Computed values

1. BaSr2RuO6 (space group #14): r2SCAN stiffness matrix element C46 -5.8 GPa
2. Pd3Ag3Au2 (space group Pmmm): r2SCAN stiffness matrix element C44 62.9 GPa, stiffness matrix element C55 65.3 GPa, stiffness matrix element C66 46.0 GPa
3. Ba3Fe(BO3)3 (space group #148): r2SCAN+U stiffness matrix element C11 140 GPa, stiffness matrix element C12 56.1 GPa, stiffness matrix element C13 64.5 GPa, stiffness matrix element C33 195 GPa, stiffness matrix element C44 47.3 GPa, stiffness matrix element C14 0.5 GPa
4. Y3RhPt2Ga2Sn (space group #38): r2SCAN stiffness matrix element C44 43.0 GPa, stiffness matrix element C55 51.0 GPa, stiffness matrix element C66 57.7 GPa
5. ordered CaW0.5Mo0.5O3 (space group #14): r2SCAN+U stiffness matrix element C46 4.3 GPa
6. Sr4PdGa3 (space group #25): r2SCAN stiffness matrix element C11 73.2 GPa, stiffness matrix element C12 19.9 GPa, stiffness matrix element C13 19.7 GPa, stiffness matrix element C22 51.1 GPa, stiffness matrix element C23 28.6 GPa, stiffness matrix element C33 43.9 GPa
7. BaSr2CoF8 (space group P2/m): r2SCAN+U stiffness matrix element C44 22.7 GPa, stiffness matrix element C55 28.0 GPa, stiffness matrix element C66 31.0 GPa, stiffness matrix element C15 -0.8 GPa, stiffness matrix element C25 4.4 GPa, stiffness matrix element C35 -3.1 GPa
8. C10H10BrNS (space group P-1): r2SCAN+rVV10 stiffness matrix element C44 7.0 GPa, stiffness matrix element C55 2.6 GPa, stiffness matrix element C66 2.5 GPa, stiffness matrix element C14 0.7 GPa, stiffness matrix element C15 0.3 GPa, stiffness matrix element C16 0.5 GPa
9. La3CuAu2 (space group #65): r2SCAN stiffness matrix element C44 20.2 GPa, stiffness matrix element C55 21.1 GPa, stiffness matrix element C66 20.3 GPa
10. β-zinc phosphate: r2SCAN stiffness matrix element C44 53.2 GPa, stiffness matrix element C55 31.4 GPa, stiffness matrix element C66 35.7 GPa, stiffness matrix element C15 13.6 GPa, stiffness matrix element C25 -4.3 GPa, stiffness matrix element C35 -9.3 GPa
11. FeBr2 (iron(II) bromide) (space group #12): r2SCAN+U+rVV10 (remark: elastically unstable) stiffness matrix element C11 67.6 GPa, stiffness matrix element C12 19.9 GPa, stiffness matrix element C13 9.4 GPa, stiffness matrix element C22 73.4 GPa, stiffness matrix element C23 9.2 GPa, stiffness matrix element C33 26.7 GPa
12. GaSnIrS2 (space group #8): r2SCAN stiffness matrix element C46 -14.7 GPa
13. Ba6AsS4 (space group #63): r2SCAN+rVV10 stiffness matrix element C44 14.7 GPa, stiffness matrix element C55 20.5 GPa, stiffness matrix element C66 31.3 GPa
14. Y6PdSe5 (space group #12): r2SCAN stiffness matrix element C44 56.2 GPa, stiffness matrix element C55 57.6 GPa, stiffness matrix element C66 43.9 GPa, stiffness matrix element C15 -17.9 GPa, stiffness matrix element C25 19.5 GPa, stiffness matrix element C35 0.3 GPa
15. BaAs2 (space group #7): r2SCAN+rVV10 stiffness matrix element C46 2.7 GPa
16. SrPdCu2Ga (space group #44): r2SCAN stiffness matrix element C44 20.2 GPa, stiffness matrix element C55 16.0 GPa, stiffness matrix element C66 10.3 GPa
17. K2PdF4 (potassium tetrafluoropalladate(II)) (space group #12): r2SCAN stiffness matrix element C44 14.6 GPa, stiffness matrix element C55 12.6 GPa, stiffness matrix element C66 11.4 GPa, stiffness matrix element C15 9.1 GPa, stiffness matrix element C25 1.2 GPa, stiffness matrix element C35 4.5 GPa
18. Ti3NbC4 (space group #65): r2SCAN stiffness matrix element C44 202 GPa, stiffness matrix element C55 216 GPa, stiffness matrix element C66 201 GPa
19. VO(OH)2 (vanadyl hydroxide) (space group #15): r2SCAN+U+rVV10 stiffness matrix element C44 65.0 GPa, stiffness matrix element C55 57.1 GPa, stiffness matrix element C66 70.9 GPa, stiffness matrix element C15 -7.6 GPa, stiffness matrix element C25 -6.3 GPa, stiffness matrix element C35 -39.7 GPa
20. Ti5Ga2As (space group #38): r2SCAN stiffness matrix element C44 75.4 GPa, stiffness matrix element C55 82.6 GPa, stiffness matrix element C66 82.1 GPa
21. GaCr3HfSe8 (space group R3m): r2SCAN stiffness matrix element C11 104 GPa, stiffness matrix element C12 36.0 GPa, stiffness matrix element C13 30.8 GPa, stiffness matrix element C33 103 GPa, stiffness matrix element C44 27.8 GPa, stiffness matrix element C14 6.1 GPa
22. CeRuB2 (space group Pnma): r2SCAN stiffness matrix element C11 290 GPa, stiffness matrix element C12 84.7 GPa, stiffness matrix element C13 188 GPa, stiffness matrix element C22 361 GPa, stiffness matrix element C23 128 GPa, stiffness matrix element C33 256 GPa
23. perovskite zinc metagermanate (space group #62): r2SCAN stiffness matrix element C11 433 GPa, stiffness matrix element C12 153 GPa, stiffness matrix element C13 162 GPa, stiffness matrix element C22 372 GPa, stiffness matrix element C23 135 GPa, stiffness matrix element C33 396 GPa
24. LiCdBO3 (lithium cadmium borate) (space group #2): r2SCAN stiffness matrix element C24 12.1 GPa, stiffness matrix element C25 2.6 GPa, stiffness matrix element C26 3.8 GPa, stiffness matrix element C34 2.6 GPa, stiffness matrix element C35 2.4 GPa, stiffness matrix element C36 6.2 GPa
25. Zr2VNi4As4 (space group #6): r2SCAN stiffness matrix element C44 85.3 GPa, stiffness matrix element C55 64.7 GPa, stiffness matrix element C66 68.8 GPa, stiffness matrix element C15 -8.2 GPa, stiffness matrix element C25 5.2 GPa, stiffness matrix element C35 -8.0 GPa
26. CaPdZnAl (space group #160): r2SCAN stiffness matrix element C11 154 GPa, stiffness matrix element C12 57.7 GPa, stiffness matrix element C13 22.3 GPa, stiffness matrix element C33 75.4 GPa, stiffness matrix element C44 15.3 GPa, stiffness matrix element C14 0.0 GPa
27. Al2(Se2O5)(SeO3)2 (space group #7): r2SCAN stiffness matrix element C46 2.1 GPa
28. Ba2Sn2Bi2As (space group #12): r2SCAN+rVV10 (remark: elastically unstable) stiffness matrix element C44 8.5 GPa, stiffness matrix element C55 7.9 GPa, stiffness matrix element C66 2.5 GPa, stiffness matrix element C15 8.5 GPa, stiffness matrix element C25 -0.4 GPa, stiffness matrix element C35 7.2 GPa
29. Ca2PtGa (space group P21/m): r2SCAN stiffness matrix element C46 1.7 GPa
30. FeGa2F9 (space group #164): r2SCAN+U stiffness matrix element C11 198 GPa, stiffness matrix element C12 70.1 GPa, stiffness matrix element C13 101 GPa, stiffness matrix element C33 168 GPa, stiffness matrix element C44 95.4 GPa, stiffness matrix element C14 -44.0 GPa
31. Ni3Co3Te8 (space group #166): r2SCAN stiffness matrix element C11 141 GPa, stiffness matrix element C12 59.9 GPa, stiffness matrix element C13 66.4 GPa, stiffness matrix element C33 137 GPa, stiffness matrix element C44 41.1 GPa, stiffness matrix element C14 -4.5 GPa
32. Cu3AsSe3S (space group #8): r2SCAN stiffness matrix element C11 112 GPa, stiffness matrix element C12 38.6 GPa, stiffness matrix element C13 58.8 GPa, stiffness matrix element C22 118 GPa, stiffness matrix element C23 60.3 GPa, stiffness matrix element C33 93.7 GPa